Computed values

Within r2SCAN meta-GGA, trigonal langasite (space group P3, trigonal) is found to have a frequency ω of the strongest infrared-active mode of 507 1/cm, a maximum IR mode intensity of 1323 km/mol, a sum of IR intensities of 16568 km/mol and a frequency of the highest polar LO mode of 983 1/cm.
monoclinic Cu₂ZnSiTe₂Se₂ (space group C2, monoclinic) was studied in r2SCAN meta-GGA, where its frequency ω of the strongest infrared-active mode equals 378 1/cm, its maximum IR mode intensity equals 291 km/mol, its sum of IR intensities equals 1310 km/mol and its frequency of the highest polar LO mode equals 388 1/cm.
orthorhombic Ca₂ScAlSe₅ (space group Cmc2₁, orthorhombic) was studied in r2SCAN meta-GGA, where its frequency ω of the strongest infrared-active mode equals 179 1/cm, its maximum IR mode intensity equals 813 km/mol, its sum of IR intensities equals 3509 km/mol and its frequency of the highest polar LO mode equals 440 1/cm.
tetragonal InGe₂NbO₈ (space group I-4m2, tetragonal) was studied in r2SCAN meta-GGA, where its frequency ω of the strongest infrared-active mode equals 697 1/cm, its maximum IR mode intensity equals 4635 km/mol, its sum of IR intensities equals 11673 km/mol and its frequency of the highest polar LO mode equals 898 1/cm.
Within r²SCAN and HSE06, LuCuB5O10 (space group Ibam) is found to have a frequency ω of the strongest infrared-active mode of 1374 1/cm, a maximum IR mode intensity of 4136 km/mol, a sum of IR intensities of 16555 km/mol and a frequency of the highest polar LO mode of 1554 1/cm.
Within r²SCAN+U and HSE06, triclinic NiVO₃ (space group P-1, triclinic) is found to have a frequency ω of the strongest infrared-active mode of 490 1/cm, a maximum IR mode intensity of 844 km/mol, a sum of IR intensities of 5426 km/mol and a frequency of the highest polar LO mode of 835 1/cm.
Within r2SCAN meta-GGA, Zn2SeS (space group P3m1) is found to have a frequency ω of the strongest infrared-active mode of 258 1/cm, a maximum IR mode intensity of 375 km/mol, a sum of IR intensities of 895 km/mol and a frequency of the highest polar LO mode of 334 1/cm.
melilite-type Pr₂Be₂GeO₇ was studied in r2SCAN meta-GGA, where its frequency ω of the strongest infrared-active mode equals 537 1/cm, its maximum IR mode intensity equals 1510 km/mol, its sum of IR intensities equals 9291 km/mol and its frequency of the highest polar LO mode equals 1005 1/cm.
Zn4Si2O7(OH)2·H2O (space group Imm2) was studied in r2SCAN meta-GGA, where its frequency ω of the strongest infrared-active mode equals 929 1/cm, its maximum IR mode intensity equals 1512 km/mol, its sum of IR intensities equals 10704 km/mol and its frequency of the highest polar LO mode equals 3727 1/cm.
trigonal CaAg₂S₂ (space group P-3m1, trigonal) was studied in r2SCAN meta-GGA, where its frequency ω of the strongest infrared-active mode equals 201 1/cm, its maximum IR mode intensity equals 1011 km/mol, its sum of IR intensities equals 1653 km/mol and its frequency of the highest polar LO mode equals 293 1/cm.
Within r²SCAN+rVV10 and r²SCAN, rhombohedral HfP₂Se₆ (space group R3, rhombohedral) is found to have a frequency ω of the strongest infrared-active mode of 434 1/cm, a maximum IR mode intensity of 1230 km/mol, a sum of IR intensities of 2230 km/mol and a frequency of the highest polar LO mode of 503 1/cm.
Within r2SCAN meta-GGA, low-barium disilicate is found to have a frequency ω of the strongest infrared-active mode of 1035 1/cm, a maximum IR mode intensity of 1295 km/mol, a sum of IR intensities of 5107 km/mol and a frequency of the highest polar LO mode of 1137 1/cm.
InGaS3 (space group P61) was studied in r2SCAN meta-GGA, where its frequency ω of the strongest infrared-active mode equals 341 1/cm, its maximum IR mode intensity equals 354 km/mol, its sum of IR intensities equals 1657 km/mol and its frequency of the highest polar LO mode equals 392 1/cm.
AgCoF3 (space group R-3c) was studied in r²SCAN+U and HSE06, where its frequency ω of the strongest infrared-active mode equals 431 1/cm, its maximum IR mode intensity equals 298 km/mol, its sum of IR intensities equals 1051 km/mol and its frequency of the highest polar LO mode equals 501 1/cm.
Within r²SCAN+rVV10 and r²SCAN, trigonal Mg₃Si₂O₅(OH)₄ (space group P31m, trigonal) is found to have a frequency ω of the strongest infrared-active mode of 434 1/cm, a maximum IR mode intensity of 2605 km/mol, a sum of IR intensities of 10247 km/mol and a frequency of the highest polar LO mode of 3851 1/cm.
Within r²SCAN+U and HSE06, rhombohedral CoRh₂TiO₆ (space group R3, rhombohedral) is found to have a frequency ω of the strongest infrared-active mode of 525 1/cm, a maximum IR mode intensity of 1556 km/mol, a sum of IR intensities of 7666 km/mol and a frequency of the highest polar LO mode of 697 1/cm.
Within r²SCAN+U and HSE06, orthorhombic NiTi₂O₅ (space group Cmcm, orthorhombic) is found to have a frequency ω of the strongest infrared-active mode of 375 1/cm, a maximum IR mode intensity of 3107 km/mol, a sum of IR intensities of 11186 km/mol and a frequency of the highest polar LO mode of 889 1/cm.
orthorhombic cesium tetrabromoaluminate (space group Pnma, orthorhombic) was studied in r²SCAN+rVV10 and r²SCAN, where its frequency ω of the strongest infrared-active mode equals 389 1/cm, its maximum IR mode intensity equals 243 km/mol, its sum of IR intensities equals 798 km/mol and its frequency of the highest polar LO mode equals 438 1/cm.
Co(SO4)F (space group P-1) was studied in r²SCAN+U and HSE06, where its frequency ω of the strongest infrared-active mode equals 1105 1/cm, its maximum IR mode intensity equals 1886 km/mol, its sum of IR intensities equals 7544 km/mol and its frequency of the highest polar LO mode equals 1253 1/cm.
defect chalcopyrite manganese thiogallate was studied in r²SCAN and HSE06, where its frequency ω of the strongest infrared-active mode equals 323 1/cm, its maximum IR mode intensity equals 1167 km/mol, its sum of IR intensities equals 2153 km/mol and its frequency of the highest polar LO mode equals 388 1/cm.
triclinic calcium pyrovanadate (space group P-1, triclinic) was studied in r2SCAN meta-GGA, where its frequency ω of the strongest infrared-active mode equals 770 1/cm, its maximum IR mode intensity equals 1354 km/mol, its sum of IR intensities equals 9785 km/mol and its frequency of the highest polar LO mode equals 992 1/cm.
Within r2SCAN meta-GGA, CaZnGeO4 (space group Cmcm) is found to have a frequency ω of the strongest infrared-active mode of 713 1/cm, a maximum IR mode intensity of 697 km/mol, a sum of IR intensities of 3912 km/mol and a frequency of the highest polar LO mode of 808 1/cm.
monoclinic PdGeS₃ (space group C2/m, monoclinic) was studied in r²SCAN+rVV10 and r²SCAN, where its frequency ω of the strongest infrared-active mode equals 336 1/cm, its maximum IR mode intensity equals 314 km/mol, its sum of IR intensities equals 759 km/mol and its frequency of the highest polar LO mode equals 428 1/cm.
Within r²SCAN+rVV10 and r²SCAN, tetragonal AgCu₂NbSe₄ (space group P-42m, tetragonal) is found to have a frequency ω of the strongest infrared-active mode of 308 1/cm, a maximum IR mode intensity of 163 km/mol, a sum of IR intensities of 243 km/mol and a frequency of the highest polar LO mode of 313 1/cm.
Within r²SCAN+rVV10 and r²SCAN, orthorhombic germanium difluoride (space group P2₁2₁2₁, orthorhombic) is found to have a frequency ω of the strongest infrared-active mode of 398 1/cm, a maximum IR mode intensity of 270 km/mol, a sum of IR intensities of 1256 km/mol and a frequency of the highest polar LO mode of 595 1/cm.
Within r²SCAN+U and HSE06, rhombohedral Ni₂FeSbO₆ (space group R3, rhombohedral) is found to have a frequency ω of the strongest infrared-active mode of 421 1/cm, a maximum IR mode intensity of 1614 km/mol, a sum of IR intensities of 7272 km/mol and a frequency of the highest polar LO mode of 713 1/cm.
Within r2SCAN meta-GGA, double perovskite Sr₂SmNbO₆ is found to have a frequency ω of the strongest infrared-active mode of 313 1/cm, a maximum IR mode intensity of 1247 km/mol, a sum of IR intensities of 12605 km/mol and a frequency of the highest polar LO mode of 690 1/cm.
Within r²SCAN+rVV10 and r²SCAN, hexagonal cesium magnesium chloride (space group P6₃/mmc, hexagonal) is found to have a frequency ω of the strongest infrared-active mode of 314 1/cm, a maximum IR mode intensity of 401 km/mol, a sum of IR intensities of 833 km/mol and a frequency of the highest polar LO mode of 357 1/cm.
B-type AlP3O9 (space group P21/c) was studied in r2SCAN meta-GGA, where its frequency ω of the strongest infrared-active mode equals 966 1/cm, its maximum IR mode intensity equals 1490 km/mol, its sum of IR intensities equals 9956 km/mol and its frequency of the highest polar LO mode equals 1366 1/cm.
Within r²SCAN and PBEsol+U, tetragonal Cu₂MnHfS₄ (space group I-42m, tetragonal) is found to have a frequency ω of the strongest infrared-active mode of 346 1/cm, a maximum IR mode intensity of 798 km/mol, a sum of IR intensities of 1864 km/mol and a frequency of the highest polar LO mode of 371 1/cm.
Within r²SCAN+U and HSE06, orthorhombic BaEr₂NiO₅ (space group Immm, orthorhombic) is found to have a frequency ω of the strongest infrared-active mode of 317 1/cm, a maximum IR mode intensity of 1635 km/mol, a sum of IR intensities of 6237 km/mol and a frequency of the highest polar LO mode of 827 1/cm.
monoclinic aluminum niobate (space group P2/c, monoclinic) was studied in r2SCAN meta-GGA, where its frequency ω of the strongest infrared-active mode equals 514 1/cm, its maximum IR mode intensity equals 1070 km/mol, its sum of IR intensities equals 7947 km/mol and its frequency of the highest polar LO mode equals 875 1/cm.